Compound	Symmetry	Method	Energy of formation [eV/atom]
La2NiCoO6	R-3	r2SCAN+U	-2.53